With G0W0 with spin-orbit coupling, we obtain for the bismuth tantalum oxide BiTaO4 in Pbcn a calculated Eg of 3.9 eV. Experiment gives BiTaO4 (phase not stated) a band gap of 2.6 eV. Calculations on the yttrium bismuth telluride YBiTe3 in R-3m with hybrid DFT (HSE06) yield a calculated Eg of 1.4 eV.